Formula; Symmetry; Method; Net magnetic moment [μB/atom]
Ba₅Pd₂; No. 15; r²SCAN; 0.00